First-principles data

V3MoCu4Al4 in I4mm | r2SCAN+SOC | DOS within ~0.4 eV of EF 0.458 states/eV per atom | energy of mixing ΔE_mix (reference states: VCuAl and MoCuAl, both in space group P4/nmm) -5.237 meV atom⁻¹
F6 Mg1 V2 in C2/m | PBEsol+SOC (remark: not the ground state) | magnetization M 0.67 μ_B/atom
S1 Se2 Zn3 in Imm2 | r2SCANh | theoretical direct band gap 2.697 eV
AlN in Fm-3m, -3.6% biaxial strain in the (001) plane, other dimensions held | MEAM (force field) | strain energy 53.66 meV atom⁻¹ | mean biaxial stress (tension positive) -31.37 GPa
NbRhGe in F-43m | RPA@r2SCAN | formation energy per atom -0.60 eV atom⁻¹
Ag1 Bi2 K2 Rb3 in R3̄m | r2SCAN+SOC | theoretical band gap 0.27 eV
Cu1 Hf1 O3 in R3c | PBEsol+SOC | DOS within ~0.4 eV of EF 0.475 states/eV per atom | largest local spin magnetic moment μ_spin 0.582 μB | maximum on-site orbital magnetic moment (absolute value) 0.081 μB
Ba1 O3 Sn1 in R3̄c | PBEsol | formation energy per atom -2.30 eV atom⁻¹
As1 Au1 K2 in Cmcm | r2SCAN | lowest ω_opt(Γ) (< 0 if imaginary) 43.08 cm⁻¹
Au1 Pt1 in R3̄m | r2SCAN | lowest ω_opt(Γ) (< 0 if imaginary) 64.62 cm⁻¹
ZnCd4SSeTe3 in Cm | MACE-MPA-0 (machine-learned potential) | formation energy per atom -0.53 eV atom⁻¹
Hg3 Mg1 Se1 Te3 in R3m | WC | theoretical band gap 0.00 eV
Hg1 Na2 Te2 in I4/mmm | PBEsol | formation energy per atom -0.53 eV atom⁻¹
Hg1 Mg6 Se3 Te4 in R3m | r2SCAN+SOC (remark: doubtful: it includes the strain energy of another functional's geometry) | formation energy per atom -1.07 eV atom⁻¹
ilmenite-type LiNbO3 in R-3 | PBEsol | theoretical direct band gap 3.972 eV; vs expt.: LiNbO3 (R3c): smallest direct gap 4.0 eV (single crystal, 298 K, direct transition)
O6 Pb2 Ti1 Zr1 in Cm, (010)-plane biaxial strain: -1.5% | r2SCAN | strain energy 4.669 meV atom⁻¹ | mean biaxial stress (tension positive) -3.698 GPa